Simulation summary

1. Ac3OTl (No. 221), (111) surface plane: r2SCAN+rVV10 surface energy 0.92 J m-2
2. C6Nb12Si5Sn (No. 189): r²SCAN shear modulus 107 GPa, elastic modulus 273 GPa
3. B2BaRe2 (No. 139): a learned potential, on a structure that the potential relaxed and DFT didn't volume of the MLFF-optimized structure without DFT optimization 18.71 Å3/atom, MLIP formation energy (MLIP-relaxed structure, no DFT relaxation) 0.014 eV per atom, MLIP energy above competing phases (MLIP-relaxed structure, no DFT relaxation) 269 meV per atom
4. CdSe3TeZn3 (No. 160): r2SCAN+rVV10 magnetic moment 0.00 μB per atom
5. GePtSn (No. 166): r²SCAN calculated energy band gap 0.00 eV
6. Mg31O40RuZn8 (No. 65): r²SCAN formation energy from the elements -2.62 eV per atom
7. BC7Na (No. 10): r²SCAN formation energy from the elements -0.09 eV per atom
8. MgHPO3·H2O (Ama2): r2SCAN+U+rVV10 formation energy from the elements -1.91 eV per atom
9. N4Si2Th (No. 62): HSE calculated smallest direct band-gap energy E_g,dir 1.62 eV
10. C20CuHf8S16Ti24 (No. 160): r²SCAN volumetric mass density 6.13 g/cm³, formation energy with respect to competing phases 71 meV per atom, cohesive energy (E_coh) 6.58 eV per atom, D(E_F) 0.30 per eV per atom
11. Mo3Si2W3Zr4 (No. 187), (11-20) surface plane: r²SCAN work function φ 3.72 eV
12. Ga2MgN4Sn (No. 121): HSE magnetic moment 0.00 μB per atom